Computed values

rev-vdW-DF2 run on pristine Ru(10-10), ordered monolayer of the amine C4H11N (R-NH2 → RNH2*, R = butyl) (remark: this kind of calculation missed its lab check) finished: molecular surface concentration (3.49 or 4.36, whichever has the lower energy per molecule) = 3.49 molecules/nm²
rev-vdW-DF2 run on bare RuAl(110), ordered monolayer of the carboxylic acid C13H23F3O2 (R-COOH → RCOO* + ½ H2, R = 12,12,12-trifluorododecyl) (remark: this kind of calculation missed its lab check; r2SCAN+rVV10's magnetism here may be an artefact) finished: molecular surface concentration (3.19 or 3.99, whichever has the lower energy per molecule) = 3.99 molecules/nm²
optB88-vdW on rev-vdW-DF2 geometries run on pristine Al(111), ordered monolayer of the phosphonic acid C8H19O3P (R-PO(OH)2 → RPO3H* + ½ H2, R = octyl) (remark: this kind of calculation missed its lab check) finished: grafting density σ with minimum energy per molecule (σ = 3.63, 4.15 or 4.84) = 3.63 molecules/nm²
rev-vdW-DF2 run on uncovered (110) surface of TiO2 with the rutile structure, ordered monolayer of the sulfonic acid C18H38O3S (R-SO3H → RSO3* + H*, R = octadecyl, H* on a surface anion) (remark: this kind of calculation missed its lab check; sensitive to the slab's thickness; at one density or more, not every molecule is bonded to the surface; at one density or more, protons moved, so the layer isn't quite the equation's product) finished: grafting density σ with minimum energy per molecule (σ = 2.61, 3.49 or 5.23) = 2.61 molecules/nm²
r²SCAN+rVV10 on rev-vdW-DF2 geometries run on clean TiN(100) surface, ordered monolayer of the phosphonic acid C6H6F9O3P (R-PO(OH)2 → RPO3H* + ½ H2, R = 1H,1H,2H,2H-perfluorohexyl) (remark: this kind of calculation missed its lab check) finished: grafting density σ with minimum energy per molecule (σ = 2.8, 3.2 or 3.74) = 3.74 molecules/nm²
optB88-vdW on rev-vdW-DF2 geometries run on pristine W(110), ordered monolayer of the carboxylic acid C12H25NO2 (R-COOH → RCOO* + ½ H2, R = 11-aminoundecyl) (remark: this kind of calculation missed its lab check; at one density or more, a carboxylate has bent over, and binds through its carbon too) finished: grafting density σ with minimum energy per molecule (σ = 3.54, 4.04 or 4.72) = 3.54 molecules/nm²
r²SCAN+rVV10 on rev-vdW-DF2 geometries run on clean AlN(10-10) surface, ordered monolayer of the thiol C12H10S (R-SH → RS* + H*, R = biphenyl-4-yl, H* on a surface anion) (remark: this kind of calculation missed its lab check) finished: grafting density σ with minimum energy per molecule (σ = 2.59, 3.24 or 4.32) = 3.24 molecules/nm²
optB88-vdW on rev-vdW-DF2 geometries run on pristine α-Al2O3(1-102), ordered monolayer of the alcohol C18H38O (R-OH → RO* + H*, R = octadecyl, H* on a surface anion) (remark: this kind of calculation missed its lab check) finished: molecular surface concentration (2.74 or 4.11, whichever has the lower energy per molecule) = 4.11 molecules/nm²
BEEF-vdW on rev-vdW-DF2 geometries run on clean NiAl(110) surface, ordered monolayer of the phosphonic acid C6H7O3P (R-PO(OH)2 → RPO3* + H2, R = phenyl) (remark: this kind of calculation missed its lab check; at one density or more, the molecules pull a cation off the surface, and may etch it) finished: molecular surface concentration (3.46 or 4.33, whichever has the lower energy per molecule) = 3.46 molecules/nm²
optB88-vdW on rev-vdW-DF2 geometries run on pristine Ti(0001), ordered monolayer of the carboxylic acid C11H5F17O2 (R-COOH → RCOO* + ½ H2, R = 1H,1H,2H,2H-perfluorodecyl) (remark: this kind of calculation missed its lab check; r2SCAN+rVV10's magnetism here may be an artefact; at one density or more, a carboxylate has bent over, and binds through its carbon too; at one density or more, without spin, though the layer may be magnetic) finished: grafting density σ with minimum energy per molecule (σ = 2.25, 2.69 or 3.37) = 2.69 molecules/nm²
rev-vdW-DF2 run on bare tetragonal SrTiO3(001), SrO-ended, ordered monolayer of the amine C12H27N (R-NH2 → RNH2*, R = dodecyl) (remark: this kind of calculation missed its lab check) finished: molecular surface concentration (3.3 or 4.95, whichever has the lower energy per molecule) = 4.95 molecules/nm²
rev-vdW-DF2 run on uncoated beta-Ga2O3(010), ordered monolayer of the thiol C4H10S (R-SH → RS* + H*, R = butyl, H* on a surface anion) (remark: this kind of calculation missed its lab check) finished: grafting density σ with minimum energy per molecule (σ = 1.46, 2.91 or 4.37) = 1.46 molecules/nm²
rev-vdW-DF2 run on bare CoSi2(111), ending in a Si-Co-Si trilayer, ordered monolayer of the amine C12H27N (R-NH2 → RNH2*, R = dodecyl) (remark: this kind of calculation missed its lab check; at one density or more, not every molecule is bonded to the surface) finished: grafting density σ with minimum energy per molecule (σ = 3.28, 4.1 or 5.47) = 3.28 molecules/nm²
optB88-vdW on rev-vdW-DF2 geometries run on uncovered (110) surface of GeO2 with the rutile structure, ordered monolayer of the phosphonic acid C12H27O3P (R-PO(OH)2 → RPO3H* + H*, R = dodecyl, H* on a surface anion) (remark: this kind of calculation missed its lab check; sensitive to the slab's thickness; at one density or more, not every molecule is bonded to the surface; at one density or more, a proton has passed between the heads, so the equation gives their average form) finished: grafting density σ with minimum energy per molecule (σ = 2.8, 3.74 or 4.2) = 2.80 molecules/nm²
rev-vdW-DF2 run on pristine (001) facet of monoclinic-phase ZrO2, ordered monolayer of the phosphonic acid C8H19O3P (R-PO(OH)2 → RPO3H* + H*, R = octyl, H* on a surface anion) (remark: this kind of calculation missed its lab check; at one density or more, protons moved, so the layer isn't quite the equation's product; at one density or more, includes a rearrangement of the surface) finished: molecular surface concentration (2.48 or 3.73, whichever has the lower energy per molecule) = 2.48 molecules/nm²
BEEF-vdW on rev-vdW-DF2 geometries run on pristine Re(0001), ordered monolayer of the amine C18H39N (R-NH2 → RNH2*, R = octadecyl) (remark: this kind of calculation missed its lab check) finished: grafting density σ with minimum energy per molecule (σ = 3.81, 4.36 or 5.08) = 3.81 molecules/nm²
optB88-vdW on rev-vdW-DF2 geometries run on pristine Ta(110), ordered monolayer of the phosphonic acid C2H7O3P (R-PO(OH)2 → RPO3H* + ½ H2, R = ethyl) (remark: this kind of calculation missed its lab check) finished: grafting density σ with minimum energy per molecule (σ = 3.72, 4.35 or 5.21) = 4.35 molecules/nm²
rev-vdW-DF2 run on bare Ag(111), ordered monolayer of the thiol C11H25NS (R-SH → RS* + ½ H2, R = 11-aminoundecyl) (remark: this kind of calculation missed its lab check; without the metal adatoms that real thiolates bind) finished: grafting density σ with minimum energy per molecule (σ = 3.97, 4.63 or 5.56) = 4.63 molecules/nm²
rev-vdW-DF2 run on hydroxylated rutile SnO2(110), with 4.7 terminal OH and 4.7 bridging OH per nm², ordered monolayer of the silanetriol C4H12O3Si (O-H* + R-Si(OH)3 → O-Si(OH)2R* + H2O, R = butyl) (remark: this kind of calculation missed its lab check; sensitive to the slab's thickness; the silanes aren't cross-linked; at one density or more, includes a rearrangement of the surface) finished: molecular surface concentration (3.11 or 4.66, whichever has the lower energy per molecule) = 3.11 molecules/nm²